Computed values

When La2Cr2CSi2 [No. 139] is calculated with DFT (LDA), the lowest optical phonon at the zone centre (negative if imaginary) is 99.40 cm⁻¹.